First-principles data

At the r²SCAN+rVV10 level, a 5-layer stack of BN in Ab Bc Ab Ca Ab stacking (stacking sequence read from the bottom up, capital letters denote anions) shows a Δz between the facing atomic planes of layers 1 and 2 (bottom layer = 1) of 3.277 angstrom, a Δz between the facing atomic planes of layers 2 and 3 (bottom layer = 1) of 3.263 angstrom, a Δz between the facing atomic planes of layers 3 and 4 (bottom layer = 1) of 3.262 angstrom and a Δz between the facing atomic planes of layers 4 and 5 (bottom layer = 1) of 3.275 angstrom.
According to DFT (LDA), a 5-layer stack of MoS2 in AbA BcB CaC AcA BaB stacking (stacking sequence read from the bottom up, capital letters denote anions) (remark: not checked against measurements) has a Δz between the facing atomic planes of layers 1 and 2 (bottom layer = 1) of 2.892 angstrom, a Δz between the facing atomic planes of layers 2 and 3 (bottom layer = 1) of 2.896 angstrom, a Δz between the facing atomic planes of layers 3 and 4 (bottom layer = 1) of 2.926 angstrom and a Δz between the facing atomic planes of layers 4 and 5 (bottom layer = 1) of 2.892 angstrom.